## amorphous SiO$_2$ surface bearing 4.1 OH groups per nm², reaction O-H* + Hf(NMe2)4 → O-Hf(NMe2)3* + HNMe2 (Hf(NMe2)4 = tetrakis(dimethylamido)hafnium) at a full inhibitor layer of octylphosphonic acid (bound by OctPO3H2 + OH* → PC8H18O3* + H2O; 4.1 per nm²), less one molecule per cell,, A = 1.45 nm² per cell
r²SCAN+rVV10 results
remark: not checked against measurements; one patch of a glass that a learned potential made; the reference layer relaxed to a lower form; the slab has a lower form
reaction energy from the separated reactants to the adsorbed products: -0.85 eV

## β-Si3N4(0001) with 6.0 OH and 6.0 NH per nm², carrying the product of Ru(chd)(CO)3 → Ru(chd)(CO)2* + CO, reaction Ru(chd)(CO)2* + H2 → RuH(CO)2(chd·H)* (and then RuC8H10O2 leaves to the gas), surface cell area 1.50 nm², p = 10 Pa
transition-state theory on HSE06-D3(BJ)//r²SCAN+rVV10 results
remark: not checked against measurements; a higher saddle may lie on the way; a lower path may exist; an unconfirmed saddle; an upper limit; the adsorbed and transition states count from slightly different forms of the surface; the reference surface relaxed to a lower form; the saddle may be that of another motion; the slab has a lower form; with estimated vibrations
log10 of the net rate per site in s⁻¹ at 150 °C, for this reaction in the absence of competing ones: -8.0
log10 of the net rate per site in s⁻¹ at 250 °C, for this reaction in the absence of competing ones: -5.9
log10 of the net rate per site in s⁻¹ at 350 °C, for this reaction in the absence of competing ones: -4.5
log10 of the net rate per site in s⁻¹ at 450 °C, for this reaction in the absence of competing ones: -3.4

## hydroxylated monoclinic HfO$_2$($\bar{1}$11) slab with a terminal OH density of 2.3 nm⁻² and a bridging OH density of 2.3 nm⁻², full inhibitor layer of (dimethylamino)trimethylsilane (bound by SiMe3(NMe2) + H* → SiC3H9* + C2H7N), 1.31 nm² periodic slab, molecular surface concentration 3.1 nm⁻²
r²SCAN+rVV10 results
remark: this method missed its lab check on layers' densities and losses
mean reaction energy per molecule: -1.02 eV

## native oxide of Co metal (wurtzite CoO(0001) model, 5.7 bridging OH groups per nm²), HfCl4 adsorbed on a full inhibitor layer of (dimethylamino)trimethylsilane (bound by SiMe3(NMe2) + H* → SiC3H9* + C2H7N; 2.8 per nm²), less one molecule per cell,, A = 1.40 nm² per cell
transition-state theory on r²SCAN+rVV10 results
remark: not checked against measurements; with estimated vibrations
activation energy of non-dissociative desorption at 250 °C (Arrhenius): 3.25 eV
log10 of the prefactor of molecular desorption in s⁻¹ at 250 °C: 17.9
log10 of the rate constant for non-dissociative desorption in s⁻¹ at 150 °C: -20.8
log10 of the rate constant for non-dissociative desorption in s⁻¹ at 250 °C: -13.4
log10 of the rate constant for non-dissociative desorption in s⁻¹ at 350 °C: -8.4

## amorphous Al$_2$O$_3$ with no terminating surface groups, reaction Ru(tmm)(CO)3 → RuC7H6O3* (in which its C bonds to the surface's O; Ru(tmm)(CO)3 = tricarbonyl(trimethylenemethane)ruthenium), surface cell area 1.11 nm², p = 10 Pa
transition-state theory on r²SCAN+rVV10 results
remark: this method missed its lab check on sticking probabilities; one patch of a glass that a learned potential made; the adsorbed molecule has a nearly broken bond; the product can fall back, so it assumes a further step that takes 1 s; with estimated vibrations
log10 of the net rate per site in s⁻¹ at 150 °C, for this reaction in the absence of competing ones: -2.1
log10 of the net rate per site in s⁻¹ at 250 °C, for this reaction in the absence of competing ones: -3.3
log10 of the net rate per site in s⁻¹ at 350 °C, for this reaction in the absence of competing ones: -5.1
log10 of the net rate per site in s⁻¹ at 450 °C, for this reaction in the absence of competing ones: -6.4

## clean TiN(100), reaction Ru(tmm)(CO)3 → Ru(tmm)(CO)2* + CO* (Ru(tmm)(CO)3 = tricarbonyl(trimethylenemethane)ruthenium) at a full inhibitor layer of CF3C2H4SH (bound by CF3C2H4SH → C3H4SF3* + ½ H2; 5.6 per nm²), surface cell area 1.78 nm², p = 10 Pa
transition-state theory on r²SCAN+rVV10 results
remark: not checked against measurements; from a constrained structure, not a true saddle; with estimated vibrations
log10(A / s⁻¹) for the reaction from the adsorbed state at 250 °C: 11.3
log k (base 10, k in s⁻¹) for the surface reaction from the adsorbed state at 250 °C: -68.7

## clean TiC(100), reaction Ru(tmm)(CO)3 → Ru(tmm)(CO)2* + CO* (Ru(tmm)(CO)3 = tricarbonyl(trimethylenemethane)ruthenium) at a full inhibitor layer of butanethiol (bound by BuSH → C4H9S* + H*; 2.5 per nm²), less one molecule per cell,, surface cell area 1.21 nm², p = 10 Pa
transition-state theory on optB88-vdW//r²SCAN+rVV10 results
remark: not checked against measurements; with estimated vibrations
log k (base 10, k in s⁻¹) for the surface reaction from the adsorbed state at 250 °C: 3.4

## clean Ru(0001), tetrakis(dimethylamido)hafnium adsorbed on a full inhibitor layer of CF3C2H4SH (bound by CF3C2H4SH → C3H4SF3* + ½ H2; 5.7 per nm²), surface cell area 1.57 nm², p = 10 Pa
transition-state theory on rev-vdW-DF2//r²SCAN+rVV10 results
remark: not checked against measurements; with estimated vibrations
log10(equilibrium coverage) of the molecularly adsorbed species at 250 °C, as a fraction of sites and with reactions neglected: -11.8

## amorphous WO$_3$ surface bearing 4.1 OH groups per square nanometer, a model of the native oxide on W metal, dicarbonyl(methylcyclopentadienyl)(nitrosyl)molybdenum adsorbed, A = 1.46 nm² per cell
r²SCAN+rVV10 results
remark: one patch of a glass that a learned potential made
d$_{min}$(O_molecule–H_surface): 1.95 Å
Bader charge of the adsorbate: 0.04 e

## bare Cu(111), reaction Si(NCO)4 → Si(NCO)3* + NCO* at a full inhibitor layer of aniline (bound by aniline → C6H6N* + ½ H2; 5.4 per nm²), 1.48 nm² cell, gas at 10 Pa
transition-state theory on rev-vdW-DF2//r²SCAN+rVV10 results
remark: not checked against measurements; a surface atom is drawn up, over an unknown barrier; from a constrained structure, not a true saddle; its electronic state is in doubt; with estimated vibrations
log k (base 10, k in s⁻¹) for the surface reaction from the adsorbed state at 250 °C: -19.1

## H-terminated Si(110) (one H per top-layer Si atom), reaction RuCp2 → Ru(C5H5)* + C5H5* (opening one of the surface's Si-Si bonds; RuCp2 = bis(cyclopentadienyl)ruthenium), surface cell area 1.25 nm², p = 10 Pa
transition-state theory on HSE06-D3(BJ)//r²SCAN+rVV10 results
remark: r2SCAN+rVV10 missed its lab check on sticking probabilities; from a constrained structure, not a true saddle; the product isn't quite the equation's; with estimated vibrations
log10 of the net rate per site in s⁻¹ at 150 °C, for this reaction in the absence of competing ones: -33.0
log10 of the net rate per site in s⁻¹ at 250 °C, for this reaction in the absence of competing ones: -26.5
log10 of the net rate per site in s⁻¹ at 350 °C, for this reaction in the absence of competing ones: -22.1
log10 of the net rate per site in s⁻¹ at 450 °C, for this reaction in the absence of competing ones: -18.8

## clean W(110), reaction Hf(NMe2)4 → C8H23HfN4* + H* (by C-H scission; Hf(NMe2)4 = tetrakis(dimethylamido)hafnium) at a full inhibitor layer of tris(dimethylamino)(methyl)silane (bound by SiMe(NMe2)3 → SiC5H15N2* + C2H6N*; 1.3 per nm²), A = 1.48 nm² per cell
r²SCAN+rVV10 results
remark: an unconfirmed saddle; the inhibitors move aside, over an unknown barrier
d$_{TS}$(C–H), reacting atoms: 1.81 Å
d$_{TS}$(H–W), reacting atoms: 1.95 Å
d$_{TS}$(C–W), reacting atoms: 3.25 Å

## θ-TaN(0001), with a full layer of NH in the places of the next N, reaction N-H* + MoO2Cl2 → N-MoO2Cl* + HCl, 0.89 nm² cell
r²SCAN+rVV10 results
remark: not checked against measurements; a structure isn't fully relaxed
reaction energy from the separated reactants to the adsorbed products: -1.34 eV
reaction energy to the fully separated products, referenced to the separated reactants: -1.02 eV
E$_{des}$ of the gaseous product: 0.32 eV

## native-oxide model for ruthenium consisting of a disordered RuO$_2$ layer on Ru(0001) with 3.8 OH per square nanometre, reaction O-H* + RuCp2 → O-Ru(C5H5)* + CpH (RuCp2 = bis(cyclopentadienyl)ruthenium), A = 1.57 nm² per cell
rev-vdW-DF2//r²SCAN+rVV10 results
remark: r2SCAN+rVV10 missed its lab check on barriers; its electronic state is in doubt; one patch of a glass that a learned potential made
reaction barrier from the adsorbed state: 1.54 eV
ΔE$_{TS}$ (vs. separated reactants): 0.64 eV

## Co(0001) surface with a full monolayer of hydrogen adsorbed at fcc sites, reaction Ru(EtCp)2 → C14H17Ru* + H* (by C-H scission; Ru(EtCp)2 = bis(ethylcyclopentadienyl)ruthenium), surface cell area 0.84 nm², p = 10 Pa
transition-state theory on r²SCAN+rVV10 results
remark: this method missed its lab check on sticking probabilities; another reaction may be faster; assumes that the H is carried off; crowded by its periodic images
log10 of the net rate per site in s⁻¹ at 150 °C, for this reaction in the absence of competing ones: -12.1
log10 of the net rate per site in s⁻¹ at 250 °C, for this reaction in the absence of competing ones: -10.0
log10 of the net rate per site in s⁻¹ at 350 °C, for this reaction in the absence of competing ones: -8.5
log10 of the net rate per site in s⁻¹ at 450 °C, for this reaction in the absence of competing ones: -7.4

## Si$_{0.5}$Ge$_{0.5}$(100) with OH on each dimer's Si and H on its Ge, on alternate sides of the row, reaction O-[C3H9Si]* + HfCl4 → O-HfCl3* + [C3H9Si]Cl at a full inhibitor layer of (dimethylamino)trimethylsilane (bound by SiMe3(NMe2) + H* → SiC3H9* + C2H7N; 3.3 per nm²), surface cell area 1.22 nm², p = 10 Pa
transition-state theory on optB88-vdW//r²SCAN+rVV10 results
remark: not checked against measurements; a higher saddle may lie on the way; one random arrangement of the alloy; with estimated vibrations
log10 of the net rate per site in s⁻¹ at 150 °C, for this reaction in the absence of competing ones: -27.5
log10 of the net rate per site in s⁻¹ at 250 °C, for this reaction in the absence of competing ones: -22.3
log10 of the net rate per site in s⁻¹ at 350 °C, for this reaction in the absence of competing ones: -18.8